First-principles data

| Formula | Symmetry | Method | Volume [Å³ per atom] |
|---|---|---|---|
| Hf<sub>2</sub>ZrNi<sub>4</sub>As<sub>4</sub> | Pm, monoclinic | r²SCAN | 15.9 |
| Ca<sub>2</sub>NiRhN<sub>2</sub> | Pmmm, orthorhombic | r²SCAN | 15.4 |
| LiAcIr2Ga2 | P-3m1 | r²SCAN | 19.1 |
| Cu3SiSe2S2 | C2 | r²SCAN | 18.9 |
| CsBCl<sub>3</sub> | Pnnm, orthorhombic | r²SCAN+rVV10 | 26.6 |
| Mg<sub>7</sub>Ni<sub>2</sub>In<sub>2</sub> | Immm, orthorhombic | r²SCAN | 19.2 |
| KNaCo2Br8 | P1 | r²SCAN+U+rVV10 | 30.6 |
| ZnNb<sub>4</sub>Te<sub>8</sub> | F-43m, cubic | r²SCAN+rVV10 | 26.9 |
| C<sub>18</sub>H<sub>20</sub>N<sub>2</sub> | P2<sub>1</sub>/c, monoclinic | r²SCAN+rVV10 | 8.6 |
| MgVRuIr | F-43m, cubic | r²SCAN | 13.8 |
| Sc<sub>3</sub>PtC | Imma, orthorhombic | r²SCAN | 17.4 |
| MoPd5Pt2 | Pbam | r²SCAN | 14.9 |